La4NiPt3Si4 (C2), at 1.5 GPa by vdW-DF3-opt2 -> density of states within about 0.4 eV of the Fermi level 0.695 states/eV per atom
Ru2PdPtO8 (Immm) by OFR2 -> density of states within about 0.4 eV of the Fermi level 0.600 states/eV per atom
Y6NbSe12 (R-3) by DFT-HSE06 -> density of states within about 0.4 eV of the Fermi level 0.426 states/eV per atom
Mg5ScPd3Zn3 (Imm2) by HISS -> density of states within about 0.4 eV of the Fermi level 0.306 states/eV per atom
Mn5Fe3 (R32) by LAK -> density of states within about 0.4 eV of the Fermi level 1.041 states/eV per atom, spin polarisation near the Fermi level -65.09 %, largest spin moment on one atom 3.508 μB
Pt3MoSe2Te6 (P3m1) by rVV10 -> density of states within about 0.4 eV of the Fermi level 0.545 states/eV per atom
CaLaIrRuSn2 (Pmm2) by DFT-r2SCAN -> density of states within about 0.4 eV of the Fermi level 0.543 states/eV per atom, highest zone-centre vibration of the computed cell 207.4 cm⁻¹, energy of mixing from CaLaRu2Sn2 and CaLaIr2Sn2 in the P4mm structure -11.87 meV/atom
Co2NiCu3Sn6 (R-3), at 4 GPa by r2SCAN+SOC -> density of states within about 0.4 eV of the Fermi level 0.507 states/eV per atom
YFe2Si2 (Fmmm) by GAM -> density of states within about 0.4 eV of the Fermi level 1.031 states/eV per atom
SrNbO2 (C2/m), on the lattice of SrVO2 by rMGGAC -> density of states within about 0.4 eV of the Fermi level 0.493 states/eV per atom
In2Al2N3As (Pm) by r2SCAN+SOC -> density of states within about 0.4 eV of the Fermi level 0.116 states/eV per atom
Cr2MoRh6Pt3 (C2/m) by DFT-PBEsol -> density of states within about 0.4 eV of the Fermi level 0.998 states/eV per atom, spin polarisation near the Fermi level 38.38 %, shear modulus (Hill average) 163.5 GPa, Young's modulus (Hill average) 410.2 GPa, highest zone-centre vibration of the computed cell 251.5 cm⁻¹, largest spin moment on one atom 2.365 μB
MgMo2O4 (Fd-3m), at 12 GPa by DFT-r2SCAN -> density of states within about 0.4 eV of the Fermi level 0.429 states/eV per atom
SrPdSiGe2 (Fmm2) by DFT-PBEsol -> density of states within about 0.4 eV of the Fermi level 0.337 states/eV per atom
MoH (P63/mmc) by DFT-r2SCAN -> density of states within about 0.4 eV of the Fermi level 0.454 states/eV per atom, highest zone-centre vibration of the computed cell 1100 cm⁻¹
niobium(II) sulfide (NbS) (Pnma), on the lattice of VS by DFT-HSE06 -> density of states within about 0.4 eV of the Fermi level 0.370 states/eV per atom